Calculated properties

Na4WO5 (space group P-1) by DD-RSH-CAM with spin-orbit coupling -> calculated VBM–CBM gap 6.98 eV
La10Sn3Te3 (space group P-62m) by DFT (r2SCAN) -> magnetic moment per atom 0.20 Bohr magnetons per atom